First-principles data

| Compound | Space group | Functional | Result |
|---|---|---|---|
| triclinic Ba$_6$Y$_3$Cu$_9$O$_{20}$ | P$\bar{1}$, #2 | r2SCAN | magnetisation 0.004 T; spin polarisation at Fermi level 43 % |
| trigonal SrPaMoO$_6$ | P$\bar{3}$1c, #163 | r2SCAN | magnetisation 0.084 T |
| rhombohedral SrNiCr$_2$O$_8$ | R$\bar{3}$, #148 | r²SCAN+U | magnetisation 0.16 T |
| K2LiUBr6 | Fm-3m | r²SCAN+U | magnetisation 0.10 T |
| tetragonal AgCr$_2$PaO$_8$ | I$\bar{4}$m2, #119 | r2SCAN | magnetisation 0.15 T |
| tetragonal Ti$_5$MnAl$_2$ | I4/mmm, #139 | r2SCAN | magnetisation 0.19 T; spin polarisation at Fermi level 23 % |
| tetragonal FePt$_4$Cu$_3$ | P4/mmm, #123 | r2SCAN | magnetisation 0.45 T; spin polarisation at Fermi level 15 % |
| monoclinic LiV$_2$Br$_8$ | C2/m, #12 | r²SCAN+U+rVV10 | magnetisation 0.10 T; spin polarisation at Fermi level 100 % |
| SrAgNpTe3 | P21/m | r²SCAN+rVV10 | magnetisation 0.24 T |
| Ba3AgGa | C2/m | r2SCAN | magnetisation 0.011 T; spin polarisation at Fermi level 1 % |
| Li3Ce3PaSe8 | R-3m | r²SCAN+rVV10 | magnetisation 0.12 T |
| monoclinic FrMnP$_4$O$_{12}$ | P2$_1$, #4 | r²SCAN+U | magnetisation 0.18 T |